- amorphous InGaZnO4, O atom (bonded to 3 In; 2.70 Å from the defect) at interstitial H (charge -1; as a hydroxyl; nearest metals Zn at 2.4 Å, Ga at 2.4 Å, Zn at 2.7 Å, In at 3.1 Å and In at 3.3 Å): LAK on r2SCAN geometries (remark: such values missed their lab check; a learned potential made the glass; metals trap two of the electrons, and in HSE06 such forms are almost never as stable as charge +1; includes a lasting rearrangement of the glass) ¹⁷O quadrupolar coupling constant C_Q 4.02 MHz
- gaseous TaCl(NH2)4: PBE0-D3(BJ) dipole moment 4.25 D, highest occupied molecular orbital eigenvalue, ε_HOMO -7.29 eV, theoretical E_gap (HOMO-LUMO) 6.13 eV, zero-point correction 273.4 kJ/mol, S° at T = 298 K 416 J/(mol K), harmonic vibrational frequency of the most intense IR band 489 cm⁻¹
- wurtzite aluminum nitride (space group P6_3mc), gallium at an interstitial site (Ga(i)), lowest-energy structure on the migration pathway: r2SCAN (remark: a rival form or path lies close; not checked against measurements) Ω_rel for q = +1 with E_F at the valence-band maximum 17.7 Å^3, relaxation volume ΔV_rel of the +1 charge state, Fermi energy at the conduction band edge 24.4 Å^3
- reaction Si2H6* → 2 SiH3* on Si-terminated ZrSi2(021) (axes c < a < b): rev-vdW-DF2 (remark: not checked against measurements; a pose with a barely broken bond is lower) ΔE_r (each adsorbed species calculated separately) -1.85 eV
- SiO2 (amorphous, surface OH: 4.1 nm⁻²), band of the umbrella of CH3 bonded to C (one mode per cell) at the reacting site after the step O-H* + Si(nPr)(OMe)3 → O-Si(nPr)(OMe)2* + MeOH, 1.5 nm² per periodic cell: PBEsol (remark: such values missed their lab check in r2SCAN+rVV10; one small patch, and a learned potential made the glass; the product may have lower forms) harmonic normal-mode frequency 1338 cm⁻¹
- gas-phase electron-impact dissociative ionization MnBr(CO)2 + e⁻ → CO⁺ + MnBr(CO) + 2e⁻: CCSD(T)//ωB97X-D3(BJ) (remark: not checked against measurements; spin-contaminated) thermodynamic energy threshold E_thr at 0 K 14.65 eV
- rhodium silicide (RhSi) (space group Pnma), (102)-oriented surface, outer planes as cut: Rh/Si/RhSi/Si at depths of 0.0/0.6/0.9/1.3 Å, axes: 5.6 × 3.1 × 6.4 Å: r2SCAN+rVV10//rev-vdW-DF2 (remark: not checked against measurements) WF 4.85 eV
- gas-phase dissociation TeEtCl → TeEt + Cl: B2GP-PLYP-D3(BJ)//ωB97X-D3(BJ) (remark: not checked against measurements) bond dissociation energy (BDE) at 0 K 2.61 eV
- amorphous HfO2 with 6.7 OH per nm², reaction O-H* + HfCp(NMe2)3 → O-Hf(C5H5)(NMe2)2* + HNMe2 (HfCp(NMe2)3 = (cyclopentadienyl)tris(dimethylamido)hafnium) at a full inhibitor layer of acetylacetone (enol) (bound by Hacac + OH* → C5H7O2* + H2O; 3.3 per nm²), 1.19 nm² cell, gas at 10 Pa: transition-state theory on ωB97M-V//r2SCAN+rVV10 (remark: not checked against measurements; a higher saddle may lie on the way; a surface atom is drawn up, over an unknown barrier; an unconfirmed saddle; one patch of a glass that a learned potential made; with estimated vibrations) k_B T² d ln k/dT for the reaction from the adsorbed state at 250 °C 2.44 eV, log k (base 10, k in s⁻¹) for the surface reaction from the adsorbed state at 250 °C -15.4, log10 of the backward rate constant (s⁻¹) at 250 °C 4.7, log10 of the reactive sticking coefficient at 250 °C -27.2
- a-Si3N4 with 4.3 NH2/nm² and 4.3 NH/nm², dicarbonyl(cyclopentadienyl)(ethyl)ruthenium adsorbed, in-plane cell area 1.16 nm²: r2SCAN+rVV10 (remark: one patch of a glass that a learned potential made; the slab has a lower form) adsorption-induced change in cell dipole moment, positive with the positive end outward -0.35 e Å, zero-point correction to the adsorption energy, ΔE_ZPE 0.02 eV, harmonic entropy change of adsorption, ΔS_ads(250 °C, 1 bar) -187 J/(mol K)
- hexagonal wurtzite Al0.67Sc0.33N with compensating cation and N vacancies at sublattice site fractions of 2.08% and 2.08% respectively, unstressed single-domain crystal, disorder represented by a single Al31Sc16N47 quasirandom cell: r2SCAN+rVV10 elastic modulus C11 289 GPa, elastic modulus C12 145 GPa, elastic modulus C13 125 GPa, elastic modulus C33 181 GPa, elastic modulus C44 96 GPa
- AlCl3 adsorbed on a free monolayer of h-BN, coverage 0.74 per nm², intact: r2SCAN+rVV10 (remark: not checked against measurements) adsorption energy E_ads, with ½ E(Al2Cl6) as the adsorbate reference -0.10 eV